Calculated properties

CaAu2Zn6 (P4/mmm) / DFT-r2SCAN / average atomic basin volume of calcium from Bader analysis 13.8 Å³ / average atomic basin volume of gold from Bader analysis 26.7 Å³ / average atomic basin volume of zinc from Bader analysis 14.7 Å³